{"compound": "MoMnP", "space_group": "P-62m", "method": "r²SCAN", "total magnetic moment per atom [μB/atom]": 0.00}
{"compound": "Zr3Mg2CaN6", "space_group": "No. 164", "method": "r²SCAN", "total magnetic moment per atom [μB/atom]": 0.00}